DFT results

scandium(III) selenide [#148] by r2SCAN => electron effective mass 1.09 electron masses